TPSS predicts that CsMnFeO6 (P-31m) (remark: not the ground state) has a density of states within about 0.4 eV of the Fermi level of 0.407 states/eV per atom, a spin polarisation near the Fermi level of 64.58 % and a largest spin moment on one atom of 1.837 μB.
HSE06+D3 predicts that Ga1 In7 Se5 Te3 (P3m1) (at 3 GPa) has a change in volume of -9.779 %.
HSE predicts that K2NiF4-type Ba2SnO4 (+1.5% shear strain between [110] and [001]) has a calculated smallest direct gap of 4.790 eV, an energy relative to the unstrained cell of 0.537 meV/atom and a shear stress of 0.696 GPa.
HSE gives Mg2AgF5 (magnesium silver fluoride) (Cmcm) (-1% biaxial strain in the (001) plane) a calculated band gap of 4.33 eV.
GGA-PBEsol gives cubic perovskite LaAlO3 a median energy of the optical transitions of 8.644 eV.
DFT-LDA predicts that B1 In3 Sb4 (P4/mmm) (remark: doubtful) has a density of states within about 0.2 eV of the Fermi level of 0.499 states/eV per atom.
GGA-PBEsol gives MnCo4In5 (P4/mmm) a density of states within about 0.2 eV of the Fermi level of 0.626 states/eV per atom, a spin polarisation near the Fermi level of -2.54 %, a largest spin moment on one atom of 3.047 μB, a magnetocrystalline anisotropy (positive for an easy axis) of 0.061 meV/atom, a magnetocrystalline anisotropy per volume (positive for an easy axis) of 0.658 MJ/m³ and an orbital moment of the most magnetic element of 0.027 μB.
PET-OMat-S (machine-learned potential) predicts that AgCo8 (I4/mmm) has a lowest optical phonon at the zone centre (negative if imaginary) of 114.1 cm⁻¹.
DFT-LDA gives MgHfRh4Zn2 intermetallic (I4mm) a density of states within about 0.4 eV of the Fermi level of 0.373 states/eV per atom.
PBEsol+DMFT predicts that S1 Te7 V2 W2 (P3m1) (-2% biaxial strain in the (0001) plane) has a largest lasting moment of a d shell in the paramagnet of 0.765 μB, a largest instantaneous moment of a d shell of 2.018 μB and a mass enhancement of the quasiparticles of 1.678.
HSE predicts that Au2Pb5 intermetallic (R-3m) (at 1.5 GPa) has a density of states within about 0.2 eV of the Fermi level of 0.411 states/eV per atom.
r²SCAN gives Br1 F2 Na1 (R-3m) (-3.6% biaxial strain in the (0001) plane) (remark: doubtful: two programs disagree under PBEsol) a refractive index at 193 nm of 2.729 and an extinction coefficient at 193 nm of 1.413.